Computed values

According to GGA-PBEsol, the point defect Hf_Ta (q = 0) in C5 Hf1 Nb2 Ta2 (space group C2/m, no. 12) (30-atom simulation cell) has a near-Fermi-level density of states (DOS, window half-width ≈ 0.4 eV) of 0.306 states/eV per atom.

According to r²SCAN, a neutral Pd vacancy in Pd6Ga8Al (space group R-3) (30-atom cell) has a near-Fermi-level density of states (DOS, window half-width ≈ 0.4 eV) of 0.259 states/eV per atom.

According to BEEF-vdW, B4 Co1 Fe2 La2 Pt1 (space group C222, no. 21) (remark: doubtful: the average over energy may be far from the value at the Fermi level itself, and can even change the other way) has a near-Fermi-level density of states (DOS, window half-width ≈ 0.4 eV) of 0.501 states/eV per atom.

At the GGA-PBEsol level, Ba3Au2In7 (space group R-3m) shows a near-Fermi-level density of states (DOS, window half-width ≈ 0.4 eV) of 0.491 states/eV per atom.

At the r2SCAN+D3(BJ) level, Ca4 In2 O1 (space group I4_1/amd, no. 141) shows a near-Fermi-level density of states (DOS, window half-width ≈ 0.4 eV) of 0.290 states/eV per atom.

According to r²SCAN, L12 ZrAl3 has a near-Fermi-level density of states (DOS, window half-width ≈ 0.4 eV) of 0.403 states/eV per atom.

According to HSE, the point defect Cd_Cu in As2 Au1 Ba2 Cu1 (space group P-6m2, no. 187) (1 out of 4) has a near-Fermi-level density of states (DOS, window half-width ≈ 0.4 eV) of 0.266 states/eV per atom.

At the DFT-LDA level, the point defect Sb_Ge in Ge1 La2 Ni4 P3 (space group P-4m2, no. 115) (1 out of 4) shows a near-Fermi-level density of states (DOS, window half-width ≈ 0.4 eV) of 0.541 states/eV per atom.

At the r²SCAN level, B1 Mg1 Rh3 (space group Amm2, no. 38) shows a near-Fermi-level density of states (DOS, window half-width ≈ 0.4 eV) of 0.626 states/eV per atom.

At the HSE level, AgPd11Cu4B2 (space group Pm) (far pair) (remark: doubtful: the cells may differ in a second way, such as a distortion that only some of them made, so their differences needn't come from the stated change) shows a near-Fermi-level density of states (DOS, window half-width ≈ 0.4 eV) of 0.263 states/eV per atom.

At the HSE level, the point defect Al_Ge (site 3 of 3) in ordered Sn0.25Ge0.75 (space group R-3m, no. 166) (doped with 16.7% aluminum) shows a near-Fermi-level density of states (DOS, window half-width ≈ 0.4 eV) of 0.174 states/eV per atom.

At the r2SCAN+SOC level, the point defect Na_Zr (next to 8 In and 4 Zr) in Au1 In3 Zr4 (space group P4/mmm, no. 123) (1 out of 16) shows a near-Fermi-level density of states (DOS, window half-width ≈ 0.4 eV) of 0.622 states/eV per atom.